Computed values

CaCu4Sb2 (calcium copper antimonide) (P42/mnm, no. 136) by HSE => density of states within about 0.4 eV of the Fermi level 0.166 states/eV per atom
BaIrO6Sb (P312, no. 149) by HISS => calculated band gap 2.40 eV
CaLa2ThN4 (calcium lanthanum thorium nitride) (I4/mmm, no. 139), Th-site Lu (LuTh), 1 in 4 by r2SCAN+rVV10+SOC => substitution energy 1.34 eV
La3GaO (lanthanum gallium oxide) (P4/mmm, no. 123) by OFR2 (remark: doubtful: it includes the strain energy of another functional's geometry) => formation energy -1.39 eV per atom
intermetallic Ca2Pt4AgGa3 (P-4m2, no. 115), neutral Pt vacancy (VPt) (site 1 of 3), 30-atom cell by r2SCAN+SOC => density of states within about 0.4 eV of the Fermi level 0.379 states/eV per atom
MoBr3 (molybdenum tribromide) (Pmmn, no. 59) by r²SCAN => largest spin moment on one atom 2.047 μB
intermetallic Ba3In2Bi4, (010)-cut slab, about 7 Å thick (on the ordered crystal's own axes), with Al for the outermost In by WC => ionization energy 3.22 eV
CaZnSi2N4 (I-4) by GGA-PBEsol => lattice constant a 4.844 Å, lattice constant c 7.635 Å, density 4.035 g/cm³, mean distance to the nearest neighbour 1.865 Å, mean distance from Si to its 4 nearest neighbours 1.753 Å
PdPt2AgO6 (palladium platinum silver oxide) (Cmmm, no. 65) by rSCAN => density of states within about 0.4 eV of the Fermi level 0.346 states/eV per atom
ordered LiMg0.5Cd0.5Bi (P-4m2, no. 115), neutral Bi vacancy (VBi), 24-atom cell, from the pure elements by GGA-PBEsol => formation energy 2.17 eV
(10-11)-oriented intermetallic Sc4Ir2Pt surface (R-3m, no. 166), 3.8 Å film by r²SCAN => density of states within about 0.2 eV of the Fermi level 0.736 states/eV per atom
Zr2Ru3PdSi3 (zirconium ruthenium palladium silicide) (Amm2, no. 38), (010) facet, 16.3 Å film by r²SCAN => mean distance to the nearest neighbour 2.496 Å, distance between the film's outermost nuclei 14.93 Å, shortest distance between two atoms 2.342 Å
Ca2Ru2O7 (calcium ruthenium oxide) (I41/amd, no. 141), Ca-site Ga (GaCa), 1 in 8 by HSE => density of states within about 0.4 eV of the Fermi level 0.365 states/eV per atom
(100)-oriented AsSSc surface (P4/nmm, no. 129), 7.3 Å film by SCAN+rVV10 => electron affinity 4.44 eV
intermetallic MoCo2, (001)-cut slab, about 8 Å thick ({0001} on the underlying hexagonal axes), with Al for the outermost Co by r²SCAN => magnetic moment 0.39 μB per atom
intermetallic TiRh2Ni (P4/mmm, no. 123), neutral Ni-on-Ti antisite defect (NiTi), 32-atom cell, from the pure elements by r²SCAN => formation energy 3.08 eV
Ag2SnTe3 (silver tin telluride) (Cmc21, no. 36), (110) facet, 20.2 Å film by DFT-LDA => ionization energy 5.03 eV
B2 CoGa, Ga-site Rh (RhGa), 1 in 16 by vdW-DF2 => density of states within about 0.4 eV of the Fermi level 0.704 states/eV per atom
ZrMoN (zirconium molybdenum nitride) (P4/nmm, no. 129), (110) facet, 9.0 Å film by PET-OMAD-S (machine-learned potential) => surface energy 2.07 J/m²
intermetallic TaCo4Ag (F-43m, no. 216), neutral Ag vacancy (VAg), 24-atom cell by r²SCAN => density of states within about 0.4 eV of the Fermi level 0.954 states/eV per atom, spin polarisation near the Fermi level -52.28 %, net spin moment of the cell 22.86 μB, largest spin moment on one atom 1.750 μB
VAlO3 (vanadium aluminum oxide) (P21/m, no. 11), (100) facet, 4.9 Å film by HISS (remark: not the ground state) => magnetic moment 0.40 μB per atom
Ti2TaCu6 (P6/mmm) by GGA-PBEsol => density of states within about 0.2 eV of the Fermi level 0.494 states/eV per atom, shear modulus (Hill average) 77.64 GPa, Young's modulus (Hill average) 201.9 GPa, elastic constant C11 309.7 GPa, elastic constant C12 120.3 GPa, elastic constant C13 89.07 GPa
Ca2PbI6 (calcium lead iodide) (P-31m, no. 162) by MACE-MPA-0+D3(BJ) (machine-learned potential) => formation energy -1.65 eV per atom
intermetallic Sc3Ir2Ni (P-3m1, no. 164) by OFR2 => density of states within about 0.4 eV of the Fermi level 0.489 states/eV per atom